Calculated properties

We ran rev-vdW-DF2 on HI* dissociation into H* and I* on CH<sub>2</sub>CHCH<sub>2</sub>-covered Ir(111) (CH<sub>2</sub>CHCH<sub>2</sub> coverage 2.9 nm⁻²) (1.03 nm² cell) (remark: not checked against measurements; an adsorbed state may be short-lived) and found that its ΔE<sub>r</sub> (each adsorbed species calculated separately) is -1.64 eV.
When the reaction SiCl* → Cl* + Si* on Ru/Si-terminated CsCl-type RuSi(110) precovered with 6.2 P per nm² (0.97 nm² cell) is calculated with optB88-vdW//rev-vdW-DF2 (remark: not checked against measurements; the surface itself rearranges), the ΔE<sub>r</sub> (each adsorbed species calculated separately) is 0.53 eV.
When the reaction Si-O + NH3 → Si-NH2 + H-O of one molecule with one Si-O bond in densified amorphous SiO2 (at one 1.62 Å bond picked as typical, with the attacked Si bonded to 4 O, and the leaving O to 2 Si at an angle of 125° to the bond) is calculated with PBE0-D3(BJ) on r2SCAN+rVV10 geometries (remark: the same calculation in r2SCAN+rVV10 missed its lab check on reaction energies; the glass is a bond-switching model; other bonds change too), the energy of reaction from the separated gas molecule and glass, negative when energetically favored is 1.31 eV.
We ran RPBE//r2SCAN+rVV10 on the reaction SiHCl(g) → SiHCl* (addition to dangling bonds; the Si atom bridges the two sites) at the two atoms of one dimer (bare Si and bare Si) on 3C-SiC(001) (2×1), H-covered apart from the site (1.52 nm² cell) (remark: not checked against measurements; other bonds change too; the product isn't quite the equation's) and found that its reaction energy with the separated reactants as the zero of energy, to the product is -2.62 eV.